[r2SCAN] LuPt2Te6 (P-3m1, #164): density = 8.83 g/cm³, energy above competing phases = 27 meV/atom, cohesive energy = 3.94 eV/atom, states at Fermi level = 0.22 per eV per atom
[PBE] CuTe (F-43m, #216): density = 6.19 g/cm³, energy above competing phases = 42 meV/atom, cohesive energy = 2.99 eV/atom, states at Fermi level = 0.78 per eV per atom [expt.: CuTe (Pmmn): cohesive energy = 578 kJ/mol, or 3 eV per atom (heats of formation); CuTe (orthorhombic, Pmmn): density = 7.09 g/cm³ (298 K)]
[rev-vdW-DF2] SnI2 (Pmmn): density = 4.97 g/cm³, energy above competing phases = 34 meV/atom [expt.: SnI2 (monoclinic, C2/m): density = 5.29 g/cm³ (293 K)]
[r2SCAN] LiTlSb2 (P4/mmm): density = 7.35 g/cm³, energy above competing phases = 73 meV/atom, cohesive energy = 2.38 eV/atom, states at Fermi level = 0.30 per eV per atom